First-principles data

| Compound | Space group | System | Method | Computed band gap [eV] |
|---|---|---|---|---|
| CuPb₂As₃ | Cc | ε_biax = -1.5% in the (010) plane | HSE | 0.00 |